Calculated properties

At the HSE level, rhombohedral SbC2H2I3 (space group #166) shows a calculated energy band gap of 0.00 eV.